Computed values

FeRb<sub>2</sub>SbF<sub>6</sub> (I4/mmm)
functional: r²SCAN+U
average partial charge on rubidium by Bader partitioning: 0.91 e
average partial charge on iron by Bader partitioning: 1.59 e
average partial charge on antimony by Bader partitioning: 1.54 e
average partial charge on fluorine by Bader partitioning: -0.83 e

Fr2KGa3F12 (R-3m)
functional: r2SCAN
average partial charge on francium by Bader partitioning: 0.96 e
average partial charge on potassium by Bader partitioning: 0.90 e
average partial charge on gallium by Bader partitioning: 2.21 e
average partial charge on fluorine by Bader partitioning: -0.79 e

PdCo<sub>2</sub>K<sub>2</sub>O<sub>6</sub> (C2/m)
functional: r²SCAN+U
average partial charge on potassium by Bader partitioning: 0.85 e
average partial charge on cobalt by Bader partitioning: 1.49 e
average partial charge on palladium by Bader partitioning: 1.44 e
average partial charge on oxygen by Bader partitioning: -1.02 e

FeMoO4F (C2/c)
functional: r²SCAN+U
average partial charge on iron by Bader partitioning: 2.09 e
average partial charge on molybdenum by Bader partitioning: 2.80 e
average partial charge on oxygen by Bader partitioning: -1.04 e
average partial charge on fluorine by Bader partitioning: -0.74 e

YAl5 (P6322)
functional: r2SCAN
average partial charge on yttrium by Bader partitioning: 1.41 e
average partial charge on aluminum by Bader partitioning: -0.28 e

Pt<sub>2</sub>YGeSi (P4/nmm)
functional: r2SCAN
average partial charge on yttrium by Bader partitioning: 1.81 e
average partial charge on platinum by Bader partitioning: -1.59 e
average partial charge on germanium by Bader partitioning: 0.24 e
average partial charge on silicon by Bader partitioning: 1.14 e

C3H14FGe2InN2O7 (P-1)
functional: r²SCAN+rVV10
average partial charge on nitrogen by Bader partitioning: -1.18 e
average partial charge on hydrogen by Bader partitioning: 0.32 e
average partial charge on indium by Bader partitioning: 1.97 e
average partial charge on germanium by Bader partitioning: 2.50 e
average partial charge on carbon by Bader partitioning: 0.21 e
average partial charge on oxygen by Bader partitioning: -1.28 e

InPd<sub>9</sub>Cr<sub>2</sub> (P4/mmm)
functional: r2SCAN
average partial charge on chromium by Bader partitioning: 1.02 e
average partial charge on palladium by Bader partitioning: -0.32 e
average partial charge on indium by Bader partitioning: 0.85 e